First-principles data

formula & symmetry & system & theory & result \\
\hline
Mo3Ru2Ni & P-6m2 & (11-20) surface, 4.1 Å film & DFT (r2SCAN) & surface energy σ 2.67 J/m2 \\
TaAlB(1 0 0) slab & Cmcm, No. 63 & 8.2 Å thin film & DFT (r2SCAN) & nearest-neighbor distance averaged over all atoms 2.201 Å; film thickness t from the outermost nuclear positions 6.855 Å; min. internuclear distance 1.700 Å \\